{"formula": "gallium nitride", "case": "B–Mn defect pair (B_Ga–Mn_Ga), charge +1, spin 3/2, about C1 symmetry, nucleus: Mn with 4 N at 1.87 to 1.94 Å, part of the defect and with the most spin", "xc": "r²SCAN on HSE06 geometries", "remark": "not checked against measurements", "quadrupole coupling eQVzz/h of ⁵⁵Mn [MHz]": -71.6}